DFT results

monoclinic GeSbP (Pm) / r2SCAN+rVV10 / u_rms(Ge) along a at 298 K 0.091 angstrom / square root of the b-axis mean-square displacement of Ge at 298 K 0.089 angstrom / rms thermal displacement of Ge atoms parallel to c at 298 K 0.109 angstrom / u_rms(Sb) along a at 298 K 0.136 angstrom / square root of the b-axis mean-square displacement of Sb at 298 K 0.125 angstrom / rms thermal displacement of Sb atoms parallel to c at 298 K 0.114 angstrom
monoclinic Lu(CH3ON)2(HCO2)3 (C2) / r²SCAN / u_rms(N) along a at 298 K 0.204 angstrom / square root of the b-axis mean-square displacement of N at 298 K 0.135 angstrom / rms thermal displacement of N atoms parallel to c at 298 K 0.171 angstrom / u_rms(H) along a at 298 K 0.274 angstrom / square root of the b-axis mean-square displacement of H at 298 K 0.235 angstrom / rms thermal displacement of H atoms parallel to c at 298 K 0.241 angstrom
epsilon-silver vanadium oxide / r²SCAN / u_rms(O) along a at 298 K 0.100 angstrom / square root of the b-axis mean-square displacement of O at 298 K 0.099 angstrom / rms thermal displacement of O atoms parallel to c at 298 K 0.101 angstrom
triclinic Cd2FeGeO4 (P1) / r2SCAN+U / u_rms(Cd) along a at 298 K 0.109 angstrom / square root of the b-axis mean-square displacement of Cd at 298 K 0.098 angstrom / rms thermal displacement of Cd atoms parallel to c at 298 K 0.114 angstrom / u_rms(Fe) along a at 298 K 0.096 angstrom / square root of the b-axis mean-square displacement of Fe at 298 K 0.091 angstrom / rms thermal displacement of Fe atoms parallel to c at 298 K 0.099 angstrom